When the (100) surface of Zn2Sn2Sb3As (C2) is calculated with r²SCAN (remark: on (100), next to Sb and Sn), the E$_{FS}$(H$_{2}$ dissociation, adjacent fragments, r²SCAN) is 0.62 eV.
When Ag$_{2}$KPS$_{4}$ (I-42m) is calculated with r²SCAN, the r2SCAN-calculated ε$_{inf}$ is 5.46.